Calculated properties

- triclinic WCu2O4 (#2): r²SCAN elastic tensor component C44 24.3 GPa, elastic tensor component C55 26.7 GPa, elastic tensor component C66 27.4 GPa, elastic tensor component C14 -0.5 GPa, elastic tensor component C15 -14.5 GPa, elastic tensor component C16 -35.1 GPa
- AgAl5 (P-1): r²SCAN elastic tensor component C45 0.3 GPa, elastic tensor component C46 -1.0 GPa, elastic tensor component C56 3.3 GPa
- tetragonal Sn2Ni9S2 (#119): r²SCAN elastic tensor component C11 241 GPa, elastic tensor component C12 128 GPa, elastic tensor component C13 124 GPa, elastic tensor component C33 236 GPa, elastic tensor component C44 67.1 GPa, elastic tensor component C66 77.8 GPa
- monoclinic YPO4 (#14): r²SCAN elastic tensor component C44 69.0 GPa, elastic tensor component C55 63.3 GPa, elastic tensor component C66 60.4 GPa, elastic tensor component C15 5.5 GPa, elastic tensor component C25 -16.2 GPa, elastic tensor component C35 -14.8 GPa
- monoclinic AuBiBaTe3 (#11): r²SCAN+rVV10 elastic tensor component C44 16.7 GPa, elastic tensor component C55 15.0 GPa, elastic tensor component C66 33.6 GPa, elastic tensor component C15 -3.0 GPa, elastic tensor component C25 -0.8 GPa, elastic tensor component C35 0.4 GPa
- orthorhombic Sn3Ca2Sr5N2 (#65): r²SCAN elastic tensor component C11 93.1 GPa, elastic tensor component C12 23.9 GPa, elastic tensor component C13 23.7 GPa, elastic tensor component C22 69.1 GPa, elastic tensor component C23 19.1 GPa, elastic tensor component C33 96.2 GPa
- tetragonal PdIrMg2 (#123): r²SCAN elastic tensor component C11 191 GPa, elastic tensor component C12 99.3 GPa, elastic tensor component C13 97.3 GPa, elastic tensor component C33 186 GPa, elastic tensor component C44 78.1 GPa, elastic tensor component C66 85.7 GPa
- orthorhombic La2SrO4 (#63): r²SCAN elastic tensor component C11 196 GPa, elastic tensor component C12 60.8 GPa, elastic tensor component C13 48.4 GPa, elastic tensor component C22 189 GPa, elastic tensor component C23 81.6 GPa, elastic tensor component C33 145 GPa
- Pd2ZnAl6 (C2/m): r²SCAN elastic tensor component C11 196 GPa, elastic tensor component C12 94.3 GPa, elastic tensor component C13 79.6 GPa, elastic tensor component C22 182 GPa, elastic tensor component C23 91.6 GPa, elastic tensor component C33 181 GPa
- tetragonal GaPt3Sr2Si4 (#115): r²SCAN elastic tensor component C11 183 GPa, elastic tensor component C12 64.8 GPa, elastic tensor component C13 92.3 GPa, elastic tensor component C33 186 GPa, elastic tensor component C44 46.7 GPa, elastic tensor component C66 30.6 GPa
- SrMn3Cr4O12 (Im-3): r²SCAN+U elastic tensor component C11 356 GPa, elastic tensor component C12 147 GPa, elastic tensor component C44 103 GPa
- monoclinic Sb2Te3 (#12): r²SCAN+rVV10 elastic tensor component C11 32.5 GPa, elastic tensor component C12 12.1 GPa, elastic tensor component C13 13.7 GPa, elastic tensor component C22 75.7 GPa, elastic tensor component C23 19.6 GPa, elastic tensor component C33 22.7 GPa
- orthorhombic NiCo2Y2B6 (#65): r²SCAN elastic tensor component C44 156 GPa, elastic tensor component C55 182 GPa, elastic tensor component C66 148 GPa
- AuIrF6 (P-1): r²SCAN elastic tensor component C45 0.4 GPa, elastic tensor component C46 -3.3 GPa, elastic tensor component C56 -8.5 GPa
- cubic PtRhTa6 (#200): r²SCAN elastic tensor component C11 465 GPa, elastic tensor component C12 127 GPa, elastic tensor component C44 87.5 GPa
- orthorhombic CuPtSc (#63): r²SCAN elastic tensor component C44 52.6 GPa, elastic tensor component C55 54.0 GPa, elastic tensor component C66 70.9 GPa